Simulation summary

corundum (Al2O3), (Ca(Al)–Mg(Al)) defect complex, charge -1, spin 1/2, about C1 symmetry, nucleus: Al with 6 O at 1.85 to 1.98 Å, 2.8 Å from the atom with the most spin by DFT-HSE06 (remark: the isotropic part lacks core polarization) → smallest-magnitude principal value of the ²⁷Al hyperfine tensor -10.1 MHz, aluminum-27 A-tensor principal value ranked second by magnitude -11.8 MHz, ²⁷Al principal hyperfine constant A_ii (largest in magnitude) -12.6 MHz
wurtzite AlN in P6_3mc, No. 186, (Sc(Al)–V(Al)) defect complex, charge -2, spin 1/2, about C1 symmetry, nucleus: Al with 4 N at 1.86 to 1.89 Å, 1.89 Å from the atom with the most spin by DFT-HSE06 (remark: the isotropic part lacks core polarization) → smallest-magnitude principal value of the ²⁷Al hyperfine tensor -23.1 MHz, aluminum-27 A-tensor principal value ranked second by magnitude -26.7 MHz, ²⁷Al principal hyperfine constant A_ii (largest in magnitude) -27.2 MHz